| Compound | Space group | Functional | Calculated G0W0+SOC direct–fundamental gap difference [eV] |
|---|---|---|---|
| Rb5TlSe4 | Pmmn, no. 59 | G₀W₀@r²SCAN (with r²SCAN's spin-orbit coupling added) | 0.05 |